- Mg2 N4 Sc1 Ta1 (P2/m): r2SCAN + spin-orbit coupling valence-band spin-splitting energy 0.00 meV, linear spin-splitting coefficient for holes 0.00 eV Å, SOC-induced conduction-band spin splitting 0.00 meV, conduction-band spin-splitting constant α 0.00 eV Å
- Cd1 Li1 P1 S4 (I-4): r2SCAN + spin-orbit coupling valence-band spin-splitting energy 0.00 meV, SOC-induced conduction-band spin splitting 0.00 meV
- Cs1 K1 Rb1 Sb1 (P-3m1): r2SCAN + spin-orbit coupling valence-band spin-splitting energy 0.00 meV, linear spin-splitting coefficient for holes 0.00 eV Å, SOC-induced conduction-band spin splitting 0.00 meV, conduction-band spin-splitting constant α 0.00 eV Å
- Na5OI2Br (Immm): r2SCAN + spin-orbit coupling valence-band spin-splitting energy 0.00 meV, linear spin-splitting coefficient for holes 0.00 eV Å, SOC-induced conduction-band spin splitting 0.00 meV, conduction-band spin-splitting constant α 0.00 eV Å
- C₁₁H₁₈O₃S₂ (C2): r2SCAN + spin-orbit coupling valence-band spin-splitting energy 0.00 meV, SOC-induced conduction-band spin splitting 0.00 meV
- Cs4Li2BiSb (P-6m2): r2SCAN + spin-orbit coupling valence-band spin-splitting energy 0.00 meV, SOC-induced conduction-band spin splitting 0.00 meV
- Ba1 F8 La2 (C2/m): r2SCAN + spin-orbit coupling valence-band spin-splitting energy 0.00 meV, linear spin-splitting coefficient for holes 0.00 eV Å, SOC-induced conduction-band spin splitting 0.00 meV, conduction-band spin-splitting constant α 0.00 eV Å
- Rb2Au2TeSe (Amm2): r2SCAN + spin-orbit coupling valence-band spin-splitting energy 0.00 meV, SOC-induced conduction-band spin splitting 120 meV, conduction-band spin-splitting constant α 0.66 eV Å
- Mo2 O11 P2 (Pnma): r2SCAN + spin-orbit coupling valence-band spin-splitting energy 0.00 meV, linear spin-splitting coefficient for holes 0.00 eV Å, SOC-induced conduction-band spin splitting 0.00 meV, conduction-band spin-splitting constant α 0.00 eV Å
- C₁₆H₁₁ClN₂OS₂ (P-1): r2SCAN + spin-orbit coupling valence-band spin-splitting energy 0.00 meV, linear spin-splitting coefficient for holes 0.00 eV Å, SOC-induced conduction-band spin splitting 0.00 meV, conduction-band spin-splitting constant α 0.00 eV Å
- CaScF5 (C2/c): r2SCAN + spin-orbit coupling valence-band spin-splitting energy 0.00 meV, linear spin-splitting coefficient for holes 0.00 eV Å, SOC-induced conduction-band spin splitting 0.00 meV, conduction-band spin-splitting constant α 0.00 eV Å
- C₁₈H₃₄MgN₄O₁₄ (P-1): r2SCAN + spin-orbit coupling valence-band spin-splitting energy 0.00 meV, linear spin-splitting coefficient for holes 0.00 eV Å, SOC-induced conduction-band spin splitting 0.00 meV, conduction-band spin-splitting constant α 0.00 eV Å
- HgIn2S4 (Fd-3m): r2SCAN + spin-orbit coupling valence-band spin-splitting energy 0.00 meV, linear spin-splitting coefficient for holes 0.00 eV Å, SOC-induced conduction-band spin splitting 0.00 meV, conduction-band spin-splitting constant α 0.00 eV Å
- Br6 In1 K1 Tl2 (R-3): r2SCAN + spin-orbit coupling valence-band spin-splitting energy 0.00 meV, linear spin-splitting coefficient for holes 0.00 eV Å, SOC-induced conduction-band spin splitting 0.00 meV, conduction-band spin-splitting constant α 0.00 eV Å
- O8 S1 Sb2 Te1 (P-1): r2SCAN + spin-orbit coupling valence-band spin-splitting energy 0.00 meV, linear spin-splitting coefficient for holes 0.00 eV Å, SOC-induced conduction-band spin splitting 0.00 meV, conduction-band spin-splitting constant α 0.00 eV Å
- La6MoO12 (R-3): r2SCAN + spin-orbit coupling valence-band spin-splitting energy 0.00 meV, linear spin-splitting coefficient for holes 0.00 eV Å, SOC-induced conduction-band spin splitting 0.00 meV, conduction-band spin-splitting constant α 0.00 eV Å
- K₂(HCO₃)F·H₂O (P2₁/m): r2SCAN + spin-orbit coupling valence-band spin-splitting energy 0.00 meV, linear spin-splitting coefficient for holes 0.00 eV Å, SOC-induced conduction-band spin splitting 0.00 meV, conduction-band spin-splitting constant α 0.00 eV Å
- Ge1 K2 S2 Se1 (C2/m): r2SCAN + spin-orbit coupling valence-band spin-splitting energy 0.00 meV, linear spin-splitting coefficient for holes 0.00 eV Å, SOC-induced conduction-band spin splitting 0.00 meV, conduction-band spin-splitting constant α 0.00 eV Å
- Ga2 O5 Pb1 (Cmcm): r2SCAN + spin-orbit coupling valence-band spin-splitting energy 0.00 meV, linear spin-splitting coefficient for holes 0.00 eV Å, SOC-induced conduction-band spin splitting 0.00 meV, conduction-band spin-splitting constant α 0.00 eV Å
- Cs1 Cu1 La2 S3 Se1 (Cmcm): r2SCAN + spin-orbit coupling valence-band spin-splitting energy 0.00 meV, linear spin-splitting coefficient for holes 0.00 eV Å, SOC-induced conduction-band spin splitting 0.00 meV, conduction-band spin-splitting constant α 0.00 eV Å
- C15H11IO2S (P-1): r2SCAN + spin-orbit coupling valence-band spin-splitting energy 0.00 meV, linear spin-splitting coefficient for holes 0.00 eV Å, SOC-induced conduction-band spin splitting 0.00 meV, conduction-band spin-splitting constant α 0.00 eV Å
- C₁₅H₁₁NO₂S₆ (P-1): r2SCAN + spin-orbit coupling valence-band spin-splitting energy 0.00 meV, linear spin-splitting coefficient for holes 0.00 eV Å, SOC-induced conduction-band spin splitting 0.00 meV, conduction-band spin-splitting constant α 0.00 eV Å
- F7 Sc2 Tl1 (Cmmm): r2SCAN + spin-orbit coupling valence-band spin-splitting energy 0.00 meV, linear spin-splitting coefficient for holes 0.00 eV Å, SOC-induced conduction-band spin splitting 0.00 meV, conduction-band spin-splitting constant α 0.00 eV Å
- Bi4 O11 V2 (Cm): r2SCAN + spin-orbit coupling valence-band spin-splitting energy 19 meV, linear spin-splitting coefficient for holes 0.26 eV Å, SOC-induced conduction-band spin splitting 280 meV